Computed values

According to PET-OMat-S (machine-learned potential), NiAg8 (space group I4/mmm) has a lowest optical phonon frequency at Γ (imaginary shown as negative) of 78.39 cm-1.
At the HSEsol level, MgCd3S2TeSe (space group Pm) shows a theoretical minimum direct band gap of 1.416 eV.